With r2SCAN+rVV10, we obtain for an unsupported 10-cation-layer (111) slab cleaved from ferroelectric o-HfO₂ (Pca21) (uncapped clean surfaces, c-axis polar) (remark: not checked against measurements) an effective coordination number in cation layer 7 (counted from the polarization's positive face) of 6.6, an effective coordination number in cation layer 8 (counted from the polarization's positive face) of 6.6, an effective coordination number in cation layer 9 (counted from the polarization's positive face) of 6.7 and an effective coordination number in cation layer 10 (counted from the polarization's positive face) of 5.7.